With GW (G₀W₀@PBEsol), we obtain for SnSSe (space group C2/m) (+2% uniaxial strain along [010]) a calculated minimum direct band gap of 1.370 eV.
With PBEsol, we obtain for TiSi (space group F-43m) (at 12 GPa) (remark: without LO-TO splitting) a top zone-centre optical mode of 390 cm-1.
With PBE, we obtain for Mn3InC (space group Pm-3m) (on the lattice of Ti3InC) a D(E) averaged from about 0.2 eV below to about 0.2 eV above E_F of 0.642 states/eV per atom, a spin polarization P close to the Fermi level of -44.60 % and a maximum site-projected spin moment of 3.005 μB.
Calculations on a two-dimensional crystal of CdNi2Cl6 (on the lattice of MnNi2Cl6) with PBEsol yield a mean nearest-neighbour (NN) spacing of 2.376 Å, an out-of-plane distance between the outermost atoms of 2.931 Å and an average distance from the Cd site to its 6 nearest neighbors of 2.579 Å.
Calculations on CsRb3Cl2Br2 (space group I4/mmm) with LDA (remark: without LO-TO splitting) yield a top zone-centre optical mode of 140 cm-1.
Calculations on ordered InP0.75As0.25 (space group R-3m) (-2.4% biaxial strain in the (10-10) plane) with WC yield a D(E) averaged from about 0.2 eV below to about 0.2 eV above E_F of 0.477 states/eV per atom.
Calculations on CdHg5Te6 (space group C2) with PBE yield a lattice parameter a of 22.00 Å, a cell length b of 4.791 Å, a c of 7.959 Å, a crystal density of 7.848 g/cc, a mean nearest-neighbour (NN) spacing of 2.751 Å and a lattice parameter β (conventional cell) of 108.4 °.
Calculations on Hf2TiC2N (space group P3m1) with r2SCAN+rVV10 yield a cell volume per atom of 11 Å3/atom.
With MACE-MPA-0 (machine-learned potential), we obtain for Fe3CoPtNi (space group P4mm) a formation energy per atom of -0.1 eV/atom.
Calculations on GaAl2As3 (space group I-4m2) with PBEsol yield a lowest q = 0 optical phonon frequency ν_opt (minus sign if imaginary) of 78.06 cm-1.
Calculations on HfV3O8 (space group C2/m) with PET-OMat-S (machine-learned potential) yield a bulk modulus of 219 GPa.
With LDA, we obtain for ordered Mg0.5Zn0.5Au3 (space group P4/mmm) (remark: doubtful: it includes the strain energy of another functional's geometry) a formation energy per atom of -0.3 eV/atom.